LAK on r²SCAN geometries run on amorphous InGaZnO4, O atom (bonded to 1 In, 1 Ga and 2 Zn; to 2 In, 1 Ga and 1 Zn without the defect; 2.69 Å from the defect) at interstitial H (charge -1; as a hydroxyl; nearest metals Zn at 2.4 Å, Ga at 2.7 Å, In at 2.8 Å, In at 2.9 Å and Zn at 3.3 Å) (remark: such values missed their lab check; a learned potential made the glass; metals trap two of the electrons, and in HSE06 such forms are almost never as stable as charge +1; includes a lasting rearrangement of the glass) finished: ¹⁷O C_Q = -2.89 MHz